Calculated properties

r2SCAN predicts that trigonal Al$_2$MgSi$_2$ in P$\bar{3}$m1 has a minimum swap energy ΔE$_{swap}$ over pairs of unlike atoms of 1.14 eV.